Q: What does r2SCAN+U give for Ni₁₆ZrSi₁₅O₄₈ (space group P1, No. 1)?
A: The density ρ is 4.39 g/cm³ and the decomposition energy (negative if stable) is 40 meV per atom.

Task: estimate the r2SCAN result for alpha-zirconium sulfate.
Answer: density ρ 3.63 g/cm³, decomposition energy (negative if stable) -108 meV per atom and atomization energy per atom 5.16 eV atom⁻¹
In experiments on it, the density is 3.71 g/cm³ (α, single crystal, direct density measurement).

Task: estimate the r2SCAN+rVV10 result for AgCuIn2Sn2S8 (space group C2221).
Answer: density ρ 4.95 g/cm³, decomposition energy (negative if stable) 6 meV per atom and atomization energy per atom 3.74 eV atom⁻¹

Q: What does r2SCAN+U give for Y2Mo3O12 (space group C2/c)?
A: The density ρ is 4.80 g/cm³ and the decomposition energy (negative if stable) is -17 meV per atom.
In the lab, Y2Mo3O12 (tetragonal, P-421m) shows a density of 4.79 g/cm³.

Task: estimate the r2SCAN result for ThFe₄Co (space group P6̄m2, No. 187).
Answer: density ρ 9.39 g/cm³, decomposition energy (negative if stable) 64 meV per atom, atomization energy per atom 4.91 eV atom⁻¹ and D(E_F) 0.63 per eV per atom

Q: What does r2SCAN give for PdCd₈Zn₇Si₁₆P₃₂ (space group I4̄, No. 82)?
A: The density ρ is 3.76 g/cm³, the decomposition energy (negative if stable) is 30 meV per atom and the atomization energy per atom is 3.54 eV atom⁻¹.

Q: What does r2SCAN+rVV10 give for stannite Cu₂HgGeTe₄?
A: The density ρ is 6.70 g/cm³, the decomposition energy (negative if stable) is 3 meV per atom and the atomization energy per atom is 2.99 eV atom⁻¹.
In the lab, Cu2HgGeTe4 (I-42m) shows a density of 6.743 g/cm³ (tetragonal, calculated from X-ray cell).

Q: What does r2SCAN give for Ni₂Te₃O₈ (space group C2/c, No. 15)?
A: The density ρ is 5.70 g/cm³, the decomposition energy (negative if stable) is -19 meV per atom and the atomization energy per atom is 4.12 eV atom⁻¹.

Task: estimate the r2SCAN result for Y₂AlGe₃ (space group Pnma, No. 62).
Answer: density ρ 5.54 g/cm³, decomposition energy (negative if stable) 6 meV per atom, atomization energy per atom 4.63 eV atom⁻¹ and D(E_F) 0.35 per eV per atom

Q: What does r2SCAN give for Zr₄BN₂ (space group C2/m, No. 12)?
A: The density ρ is 6.47 g/cm³, the decomposition energy (negative if stable) is 63 meV per atom, the atomization energy per atom is 6.84 eV atom⁻¹ and the D(E_F) is 0.34 per eV per atom.

Task: estimate the r2SCAN+rVV10 result for CsCdBi (space group P4/nmm, No. 129).
Answer: density ρ 6.63 g/cm³, decomposition energy (negative if stable) -74 meV per atom, atomization energy per atom 1.99 eV atom⁻¹ and D(E_F) 0.12 per eV per atom

Q: What does r2SCAN give for Hg₂Ir₂O₇ (space group Fd3̄m, No. 227)?
A: The density ρ is 11.20 g/cm³, the decomposition energy (negative if stable) is -40 meV per atom, the atomization energy per atom is 3.89 eV atom⁻¹ and the D(E_F) is 0.45 per eV per atom.

Q: What does r2SCAN give for CsVTe₂ (space group C2/c, No. 15)?
A: The density ρ is 4.39 g/cm³, the decomposition energy (negative if stable) is 32 meV per atom and the atomization energy per atom is 3.32 eV atom⁻¹.

Task: estimate the r2SCAN+U result for SrCaCo(PO₄)₂ (space group P1̄, No. 2).
Answer: density ρ 3.81 g/cm³ and decomposition energy (negative if stable) 18 meV per atom

Q: What does r2SCAN+rVV10 give for perite (PbBiO₂Cl)?
A: The density ρ is 8.34 g/cm³, the decomposition energy (negative if stable) is -71 meV per atom and the atomization energy per atom is 4.03 eV atom⁻¹.
Experimentally, it has a density of 8.16 g/cm³ (perite).

Q: What does r2SCAN give for Cu2ZnSiSeS3 (space group Cm)?
A: The density ρ is 4.41 g/cm³, the decomposition energy (negative if stable) is 10 meV per atom and the atomization energy per atom is 3.78 eV atom⁻¹.

Q: What does r2SCAN give for Er2PdSi3 (space group P6/mmm)?
A: The density ρ is 7.70 g/cm³, the decomposition energy (negative if stable) is -59 meV per atom and the D(E_F) is 0.33 per eV per atom.

Task: estimate the r2SCAN result for ordered Hf₀.₈₇₅Ti₀.₁₂₅O₂ (space group P1̄, No. 2).
Answer: density ρ 9.49 g/cm³, decomposition energy (negative if stable) 16 meV per atom and atomization energy per atom 7.67 eV atom⁻¹

Task: estimate the r2SCAN result for K₂Ag₂GeS₄ (space group Fddd, No. 70).
Answer: density ρ 3.66 g/cm³, decomposition energy (negative if stable) -15 meV per atom and atomization energy per atom 3.37 eV atom⁻¹

Q: What does r2SCAN give for Fe₅Ge₂ (space group C2/m, No. 12)?
A: The density ρ is 8.06 g/cm³, the decomposition energy (negative if stable) is 59 meV per atom, the atomization energy per atom is 4.45 eV atom⁻¹ and the D(E_F) is 0.52 per eV per atom.

Task: estimate the r2SCAN result for baghdadite (Ca₃ZrSi₂O₉).
Answer: density ρ 3.49 g/cm³, decomposition energy (negative if stable) -7 meV per atom and atomization energy per atom 6.52 eV atom⁻¹
Experiment gives it a density of 3.46 g/cm³ (baghdadite, synthetic).

Task: estimate the r2SCAN result for Sc2Co3Be (space group R-3m).
Answer: density ρ 5.67 g/cm³, decomposition energy (negative if stable) 7 meV per atom, atomization energy per atom 4.61 eV atom⁻¹ and D(E_F) 0.59 per eV per atom

Q: What does r2SCAN give for HoFeC₂ (space group Amm2, No. 38)?
A: The density ρ is 8.39 g/cm³, the decomposition energy (negative if stable) is 26 meV per atom and the D(E_F) is 0.37 per eV per atom.

Task: estimate the r2SCAN result for Y₂W₂O₉ (space group P2₁/c, No. 14).
Answer: density ρ 7.27 g/cm³, decomposition energy (negative if stable) 14 meV per atom and atomization energy per atom 6.84 eV atom⁻¹